[r²SCAN] Cr₃Sn₂Se₆ (C2/m): Sn-site Vzz = -3.37 ×10²¹ V/m², EFG asymmetry (Sn) = 0.29